Simulation summary

[r2SCAN meta-GGA] K2MnF5 (potassium pentafluoromanganate(III)) (C2/m): net magnetization = 0.50 μ_B/atom
[r2SCAN meta-GGA] CuF (copper(I) fluoride) (F-43m): ρ_calc = 5.002 g/cm³, nearest-neighbor distance averaged over all atoms = 2.072 angstrom, a = 4.786 angstrom, min. NN distance for Cu = 2.072 angstrom
[DFT (PBEsol)] La2Ru3Fe3Si4 (P2/m): net magnetization = 0.32 μ_B/atom
[DFT-LDA] L11 NiCu: average volume per atom = 10.4 Å3/atom